DFT results

With CCSD(T)//ωB97X-D3(BJ), we obtain for the gas-phase dissociative electron attachment e⁻ + AlPhCl2 → AlPhCl + Cl⁻ (remark: not checked against measurements) a thermochemical threshold energy at 0 K of 1.62 eV.

With PBE0-D3(BJ)//ωB97X-D3(BJ), we obtain for the gas-phase dissociative electron attachment e⁻ + Si(iPr)F3 → Si(iPr)F2⁻ + F (remark: not checked against measurements) a thermochemical threshold energy at 0 K of 5.20 eV.

Calculations on the gas-phase dissociative ionization e⁻ + SiEt(NMe2)2 → Si(NMe2)2 + C2H5⁺ + 2 e⁻ with ωB97M-V//ωB97X-D3(BJ) (remark: not checked against measurements) yield a thermochemical threshold energy at 0 K of 9.47 eV.

Calculations on the gas-phase DEA channel HfF4(thf) + e⁻ → F⁻ + HfF3(thf) (thf: tetrahydrofuran) with r²SCAN-D4//ωB97X-D3(BJ) (remark: not checked against measurements) yield a thermochemical threshold energy at 0 K of 3.69 eV.

With ωB97M-V//ωB97X-D3(BJ), we obtain for dissociative electron capture by gaseous SbFCl to give SbCl⁻ and atomic fluorine (remark: not checked against measurements) a thermochemical threshold energy at 0 K of 2.80 eV.

Calculations on the gas-phase dissociative electron attachment e⁻ + CuCp(PMe3) → CuCp⁻ + PMe3 with ωB97M-V//ωB97X-D3(BJ) (remark: not checked against measurements; a structure keeps a stray imaginary mode) yield a thermochemical threshold energy at 0 K of 1.41 eV.

With PBE0-D3(BJ)//ωB97X-D3(BJ), we obtain for the S⁻ + C channel in DEA to gaseous CS (remark: not checked against measurements) a thermochemical threshold energy at 0 K of 5.14 eV.

Calculations on the gas-phase dissociative ionization e⁻ + Ga(C5Me5)Me2 → Ga(C5Me5)Me⁺ + CH3 + 2 e⁻ with PBE0-D3(BJ)//ωB97X-D3(BJ) (remark: not checked against measurements) yield a thermochemical threshold energy at 0 K of 7.76 eV.

Calculations on the reaction IrI(CO)(g) + e⁻ → IrI⁻(g) + CO⁺(g) + e⁻ with PBE0-D3(BJ)//ωB97X-D3(BJ) (remark: not checked against measurements; a ground state's spin is unsure) yield a thermochemical threshold energy at 0 K of 14.71 eV.

With PBE0-D3(BJ)//ωB97X-D3(BJ), we obtain for electron-impact ion-pair formation from gas-phase WO(NH₂)₂ yielding WO(NH₂)⁺ and NH₂⁻ (remark: not checked against measurements; a ground state's spin is unsure) a thermochemical threshold energy at 0 K of 11.56 eV.

Calculations on the gas-phase dissociative electron attachment e⁻ + W(CO)(NH3) → W(NH3)⁻ (as loosely held pieces) + CO with B2GP-PLYP-D3(BJ)//ωB97X-D3(BJ) (remark: not checked against measurements) yield a thermochemical threshold energy at 0 K of 1.59 eV.

Calculations on the gas-phase dissociative electron attachment e⁻ + BH(CO) → B(CO)⁻ + H with ωB97M-V//ωB97X-D3(BJ) (remark: not checked against measurements) yield a thermochemical threshold energy at 0 K of 2.64 eV.

Calculations on the gas-phase ion-pair formation e⁻ + BCl(OiPr) → B(OiPr)⁺ + Cl⁻ + e⁻ with PBE0-D3(BJ)//ωB97X-D3(BJ) (remark: not checked against measurements) yield a thermochemical threshold energy at 0 K of 8.30 eV.

Calculations on the gas-phase dissociative ionization e⁻ + GaH(PH3) → GaH⁺ + PH3 + 2 e⁻ with CCSD(T)//ωB97X-D3(BJ) (remark: not checked against measurements) yield a thermochemical threshold energy at 0 K of 8.67 eV.

With PBE0-D3(BJ)//ωB97X-D3(BJ), we obtain for the gas-phase dissociative ionization e⁻ + SiMe2(vinyl) → SiMe2 + C2H3⁺ + 2 e⁻ (remark: not checked against measurements) a thermochemical threshold energy at 0 K of 11.96 eV.

Calculations on the gas-phase ion-pair formation e⁻ + HfCpBr → HfCp⁺ + Br⁻ + e⁻ with PBE0-D3(BJ)//ωB97X-D3(BJ) (remark: not checked against measurements; a ground state's spin is unsure) yield a thermochemical threshold energy at 0 K of 7.46 eV.

Calculations on the Co⁻ + F channel of DEA to gaseous CoF with B2GP-PLYP-D3(BJ)//ωB97X-D3(BJ) (remark: not checked against measurements; a ground state's spin is unsure) yield a thermochemical threshold energy at 0 K of 3.40 eV.

Calculations on the gas-phase ion-pair formation e⁻ + MoCpH → MoH⁺ + Cp⁻ + e⁻ with B2GP-PLYP-D3(BJ)//ωB97X-D3(BJ) (remark: not checked against measurements; a ground state's spin is unsure) yield a thermochemical threshold energy at 0 K of 9.07 eV.

Calculations on ion-pair production in the gas phase (e + MoO₂F → MoO₂⁺ + F⁻ + e) with CCSD(T)//ωB97X-D3(BJ) (remark: not checked against measurements; some of this molecule's thresholds have a large triples correction) yield a thermochemical threshold energy at 0 K of 11.03 eV.

Calculations on the gas-phase dissociative electron attachment e⁻ + ZnEt(SiMe3) → Zn(SiMe3)⁻ + C2H5 with PBE0-D3(BJ)//ωB97X-D3(BJ) (remark: not checked against measurements) yield a thermochemical threshold energy at 0 K of 1.78 eV.

With PBE0-D3(BJ)//ωB97X-D3(BJ), we obtain for the gas-phase ion-pair formation e⁻ + Ru(allyl)2(cod) → Ru(allyl)2⁻ + cod⁺ + e⁻ (cod: 1,5-cyclooctadiene) (remark: not checked against measurements) a thermochemical threshold energy at 0 K of 9.58 eV.

With CCSD(T)//ωB97X-D3(BJ), we obtain for the gas-phase dissociative ionization e⁻ + CoBr(CO)2 → CoBr(CO) + CO⁺ + 2 e⁻ (remark: not checked against measurements) a thermochemical threshold energy at 0 K of 14.99 eV.

With r²SCAN-D4//ωB97X-D3(BJ), we obtain for the gas-phase dissociative electron attachment e⁻ + Me-amd → CH3NC(CH3)NCH2⁻ + H (parent molecule: the neutral radical of the N,N'-dimethylacetamidinato ligand) (remark: not checked against measurements) a thermochemical threshold energy at 0 K of 1.56 eV.

Calculations on the gas-phase dissociative ionization e⁻ + nOctSH → CH3CH2CH2CH2CH2CH2CH2CH2S + H⁺ + 2 e⁻ (parent molecule: 1-octanethiol) with r²SCAN-D4//ωB97X-D3(BJ) (remark: not checked against measurements) yield a thermochemical threshold energy at 0 K of 17.15 eV.

With ωB97M-V//ωB97X-D3(BJ), we obtain for the gas-phase dissociative ionization e⁻ + thiophene → C4H3S (SMILES [c]1ccsc1) + H⁺ + 2 e⁻ (remark: not checked against measurements) a thermochemical threshold energy at 0 K of 18.42 eV.

With r²SCAN-D4//ωB97X-D3(BJ), we obtain for the fragmentation of an isolated CF₃CO molecule into CF₃⁻ and CO upon electron attachment (parent molecule: trifluoroacetyl radical) (remark: not checked against measurements) a thermochemical threshold energy at 0 K of -1.07 eV.

Calculations on the gas-phase dissociative electron attachment e⁻ + SiF3(StBu) → SiF3⁻ + StBu with B2GP-PLYP-D3(BJ)//ωB97X-D3(BJ) (remark: not checked against measurements) yield a thermochemical threshold energy at 0 K of 1.70 eV.

Calculations on the gas-phase ion-pair formation e⁻ + TaMeCl → TaMe⁺ + Cl⁻ + e⁻ with ωB97M-V//ωB97X-D3(BJ) (remark: not checked against measurements; a ground state's spin is unsure) yield a thermochemical threshold energy at 0 K of 8.10 eV.

With r²SCAN-D4//ωB97X-D3(BJ), we obtain for the gas-phase ion-pair formation e⁻ + Si(NH2)(NMe2)3 → Si(NH2)(NMe2)2⁺ + NMe2⁻ + e⁻ (remark: not checked against measurements) a thermochemical threshold energy at 0 K of 8.56 eV.

With ωB97M-V//ωB97X-D3(BJ), we obtain for dissociative ionization of gas-phase MoOF₂ by electron impact to give MoOF⁺ + F + 2e⁻ (remark: not checked against measurements) a thermochemical threshold energy at 0 K of 13.97 eV.

With B2GP-PLYP-D3(BJ)//ωB97X-D3(BJ), we obtain for the gas-phase dissociative electron attachment e⁻ + SnMe3(dmae) → SnMe2(dmae) + CH3⁻ (dmae: 2-dimethylaminoethoxo) (remark: not checked against measurements) a thermochemical threshold energy at 0 K of 2.77 eV.

Calculations on the gas-phase dissociative ionization e⁻ + GeCl3Br → GeCl3 + Br⁺ + 2 e⁻ with B2GP-PLYP-D3(BJ)//ωB97X-D3(BJ) (remark: not checked against measurements) yield a thermochemical threshold energy at 0 K of 14.86 eV.